CuCo3 [No. 187], +1.6% biaxial strain in the (0001) plane, other dimensions held
functional: DFT (LDA)
net magnetic moment: 1.15 μB/atom

Hg2Cd3STe4 [No. 160]
functional: AM05
remark: doubtful: it includes the strain energy of another functional's geometry
formation energy: -0.29 eV/atom